{"compound": "baddeleyite (zirconium dioxide)", "system": "vanadium substituting for Zr, net spin 1 μB at charge 0 and 2 μB at charge -1", "method": "DD-r2SCAN", "remark": "the carrier changes its orbital on the way; from an extrapolated curve; such barriers missed their lab check, and real ones can be far lower", "classical electron trapping barrier from configuration-coordinate potential energy curves, defect charge 0 before capture [eV]": 0.86}
{"compound": "alpha-Al2O3", "space_group": "R-3c", "system": "Zn on Al's site next to interstitial H, net spin 0 μB at charge 0 and 1 μB at charge -1, in a metastable form at charge -1", "method": "DD-r2SCAN", "remark": "one charge is never the lowest (negative U); one vibration describes it poorly; the carrier changes its orbital on the way; from an extrapolated curve; such barriers missed their lab check, and real ones can be far lower", "classical electron trapping barrier from configuration-coordinate potential energy curves, defect charge 0 before capture [eV]": 0.54, "activation barrier for capture of an electron at charge 0, Marcus model [eV]": 0.36}
{"compound": "HfZrO4", "space_group": "Pc", "system": "Ta on Hf's site, net spin 2 μB at charge -1 and 1 μB at charge -2", "method": "r2SCAN meta-GGA", "remark": "one charge is never the lowest (negative U); from an extrapolated curve; such barriers missed their lab check, and real ones can be far lower", "classical electron trapping barrier from configuration-coordinate potential energy curves, defect charge -1 before capture [eV]": 0.55, "activation barrier for capture of an electron at charge -1, Marcus model [eV]": 0.35}
{"compound": "germanium-I", "system": "substitutional Bi atom adjacent to a substitutional As atom, net spin 1 μB at charge +1 and 0 μB at charge 0", "method": "DD-r2SCAN", "remark": "one charge is never the lowest (negative U); it has rearranged away from the named sites; the carrier changes its orbital on the way; one vibration describes it poorly; from an extrapolated curve; such barriers missed their lab check, and real ones can be far lower", "classical electron trapping barrier from configuration-coordinate potential energy curves, defect charge +1 before capture [eV]": 0.00, "activation barrier for capture of an electron at charge +1, Marcus model [eV]": 0.00, "Marcus-theory energy barrier to hole capture, initial charge 0 [eV]": 0.07}
{"compound": "wurtzite GaN", "space_group": "P63mc", "system": "Li on Ga's site next to Zn on Ga's site, net spin 1 μB at charge -2 and 0 μB at charge -3", "method": "DD-r2SCAN", "remark": "the pair isn't bound at some charges; from an extrapolated curve; such barriers missed their lab check, and real ones can be far lower", "classical barrier for hole capture at charge state -3 (configuration-coordinate diagram) [eV]": 1.49}
{"compound": "C (carbon)", "space_group": "Fd-3m, #227", "system": "substitutional O atom adjacent to a substitutional Be atom, net spin 1 μB at charge +1 and 0 μB at charge 0", "method": "HSE06 hybrid DFT", "remark": "from an extrapolated curve; such barriers missed their lab check, and real ones can be far lower", "classical barrier for hole capture at charge state 0 (configuration-coordinate diagram) [eV]": 0.01}
{"compound": "rutile GeO2", "space_group": "P42/mnm", "system": "vacancy of O, net spin 1 μB at charge +1 and 0 μB at charge 0", "method": "HSE06 hybrid DFT", "remark": "one charge is never the lowest (negative U); from an extrapolated curve; such barriers missed their lab check, and real ones can be far lower", "classical electron trapping barrier from configuration-coordinate potential energy curves, defect charge +1 before capture [eV]": 0.00}
{"compound": "diamond cubic silicon", "system": "interstitial C adjacent to a substitutional Pt atom, net spin 0 μB at charge 0 and 1 μB at charge -1, in a metastable form at charge 0", "method": "DD-r2SCAN", "remark": "the same atoms are lower as another defect; a lower electronic state was found; the carrier changes its orbital on the way; from an extrapolated curve; such barriers missed their lab check, and real ones can be far lower", "classical electron trapping barrier from configuration-coordinate potential energy curves, defect charge 0 before capture [eV]": 0.00, "classical barrier for hole capture at charge state -1 (configuration-coordinate diagram) [eV]": 0.00}